DFT results

HSE06@PBE gives monoclinic NaOH (+2.25% biaxial strain in the (010) plane, other dimensions held) a calculated bandgap energy of 4.7 eV.
HSE06 predicts that cubic CdSe [F4̄3m] has a calculated bandgap energy of 1.1 eV. Measurements on it find a band gap of 1.7 eV (sphalerite, 300 K, direct).
r2SCAN gives ZrPdNi2Si4 [Pm] a calculated bandgap energy of 0.0 eV.
PBEsol gives Ga₂AlAs₃ [P3m1] (-1.5% biaxial strain in the (0001) plane) a calculated bandgap energy of 0.8 eV.
LDA gives ZrTaAlC [P6₃mc] a calculated bandgap energy of 0.0 eV.
GW (G₀W₀@PBEsol) predicts that BiAsSeTe₂ [R3m] (remark: doubtful: the step to a band edge, which was taken from another method's bands, may not hold here) has a calculated bandgap energy of 0.0 eV.
HSE06@PBE predicts that ordered CsTlBr₁.₅Cl₁.₅ [Fmm2] has a calculated bandgap energy of 0.9 eV.
SCAN predicts that TaTiRu₃Co₃ [P4mm] has a calculated bandgap energy of 0.0 eV.
PBE0@PBE gives ZrO₂ [P4₂/nmc] (+2% uniaxial strain along [110]) a calculated bandgap energy of 6.6 eV. As measured, unstrained ZrO2 (tetragonal, P42/nmc) has a band gap of 5.8 eV.
HSE06@PBE predicts that ordered MgSn₀.₅Si₀.₅N₂ [I4̄] has a calculated bandgap energy of 3.2 eV.
PW91 predicts that Al₃PAs₂ [Imm2] (on the lattice of Ga3PAs2) has a calculated bandgap energy of 1.4 eV.
vdW-DF-cx gives Li2H2OS [Pm] a calculated bandgap energy of 3.2 eV.